First-principles data

Q: What does DFT-r2SCAN give for the V-Cu-Ag compound V6Cu3Ag [Amm2]?
A: The mean interatomic distance between copper and its 13 nearest neighbouring atoms is 2.731 angstrom.